Calculated properties

* molybdenum [Im-3m, cubic], +1.5% [001]/[110] shear strain: PBE calculated band gap Eg 0.00 eV; vs lab value: unstrained Mo (Im-3m): band gap = 0 eV (a metal, no gap)